BaSrTcO4 (space group I4mm) was studied in r2SCAN meta-GGA, where its formation energy equals -2.6 eV/atom.
monoclinic Na2Pu2TiSe6 (space group C2/m) was studied in r2SCAN+rVV10, where its formation energy equals -1.6 eV/atom.
Within r2SCAN meta-GGA, orthorhombic La2Y2In3 (space group Cmmm) is found to have a formation energy of -0.5 eV/atom.
Within r2SCAN+rVV10, monoclinic C14H9ClN2O2 (space group P2_1) is found to have a formation energy of -0.1 eV/atom.
Within r2SCAN meta-GGA, orthorhombic Ta6Mn5Ir (space group Immm) is found to have a formation energy of -0.2 eV/atom.
Within r2SCAN meta-GGA, tetragonal EuRuGe (space group P4/nmm) is found to have a formation energy of -0.6 eV/atom.
LaPtSn2 (space group P21/m) was studied in r2SCAN meta-GGA, where its formation energy equals -0.9 eV/atom.
Within r2SCAN meta-GGA, trigonal Ti3NbIn2C2 (space group P3m1) is found to have a formation energy of -0.7 eV/atom.